Simulation summary

- ordered Cd0.25Zn0.75S0.875Se0.125 (Cm, #8): PBEsol+D3(BJ) mean electron mass 0.16 electron masses
- GeSi2N4 (P2_1/m, #11): DFT-PBEsol mean electron mass 0.42 electron masses
- ordered WS1.25Se0.75 (P3m1, #156), -3% biaxial strain in the (0001) plane: GLLB-SC mean electron mass 0.45 electron masses
- bismuth aluminum oxide BiAlO3 (R-3c, #167): PBE+D3 mean electron mass 0.47 electron masses
- yttrium niobium oxide YNbO4 (P-4m2, #115), at 4 GPa: DFT-PBE (remark: doubtful) mean electron mass 0.63 electron masses
- potassium lithium vanadium sulfide K2LiVS4 (Fddd, #70), +1% biaxial strain in the (001) plane: r²SCAN+rVV10 mean electron mass 1.67 electron masses
- sodium platinum oxide Na2PtO2 (Immm, #71), -2.4% biaxial strain in the (001) plane: DFT-PBEsol mean electron mass 0.82 electron masses
- GeO2 (C222_1, #20): DFT-PBE mean electron mass 0.49 electron masses
- cesium potassium indium iodide Cs2KInI6 (Fm-3m, #225): GLLB-SC mean electron mass 0.41 electron masses
- ZrSi3O8 (C2, #5): r²SCAN+rVV10 mean electron mass 0.65 electron masses
- gamma-CuBr: AM05 mean electron mass 0.13 electron masses [experimental value: electron mass 0.21 m_e (zinc blende)]
- PdPtSe3S (P2_1, #4): r²SCAN+rVV10 mean electron mass 0.43 electron masses
- tin selenide SnSe2 (I-42d, #122): DFT-PBE (remark: doubtful) mean electron mass 0.27 electron masses [experimental value: SnSe2 (trigonal, P-3m1): electron mass 0.4 m_e]
- ordered In0.25Sc0.5Al0.25N (P-4m2, #115), +1.5% biaxial strain in the (001) plane, other dimensions held: DFT-PBEsol mean electron mass 0.30 electron masses
- Sn6Ge2SSe5Te2 (Pm): GLLB-SC mean electron mass 0.36 electron masses
- Cs2TeCl3Br3 (R3m, #160): DFT-PBE (remark: doubtful) mean electron mass 0.52 electron masses
- willemite-II Si3N4, +2.4% biaxial strain in the (111) plane: DFT-PBEsol mean electron mass 0.75 electron masses [experimental value: Si3N4 (amorphous): electron mass 0.5 m_e (film, approximate value)]
- Bi2S2Te (I4_1md, #109): GLLB-SC mean electron mass 0.93 electron masses
- barium strontium hafnium oxide Ba2SrHf3O9 (Pmm2, #25): vdW-DF-cx mean electron mass 0.46 electron masses
- HfZrTi2O8 (C2/m): DFT-PBE (remark: doubtful) mean electron mass 0.95 electron masses
- Cd5Zn2SSe6 (R3m), +1.5% biaxial strain in the (10-10) plane: DFT-PBEsol mean electron mass 0.06 electron masses
- ordered Hf0.5Zr0.25Ti0.25O2 (Pmm2, #25), +1% biaxial strain in the (001) plane: DFT-PBEsol mean electron mass 1.19 electron masses
- rock salt BaS: DFT-PBEsol mean electron mass 0.44 electron masses
- scandium gallium nitride Sc2GaN3 (P3m1, #156): AM05 mean electron mass 0.32 electron masses
- scandium lead niobium oxide ScPb2NbO6 (Pmm2, #25): DFT-PBEsol (remark: doubtful) mean electron mass 0.90 electron masses
- Y2CdSe4 (P3m1), at 1 GPa: DFT-PBEsol mean electron mass 0.75 electron masses
- ordered In0.8Al0.2P0.2As0.8 (Cm, #8): DFT-r2SCAN mean electron mass 0.05 electron masses
- ordered Hf0.25Zr0.75O2 (C2/m, #12), at 16 GPa: DFT-r2SCAN mean electron mass 0.82 electron masses
- KMgP (P4/nmm): DFT-PBEsol mean electron mass 0.20 electron masses
- BeIn2P2S (P-6m2): DFT-r2SCAN mean electron mass 0.38 electron masses
- Be2Li2GeS (P4mm, #99): DFT (LDA) (remark: doubtful) mean electron mass 0.52 electron masses
- ordered Ba0.5Sr0.5TiO3 (P4/mmm, #123), at 1.5 GPa: PBEsol+U mean electron mass 0.61 electron masses